{"formula": "AlN", "sg": "F-43m", "observed": "band gap = 5.34 eV (zinc blende, indirect)", "xc": "DFT-LDA", "calculated VBM–CBM gap [eV]": 3.27}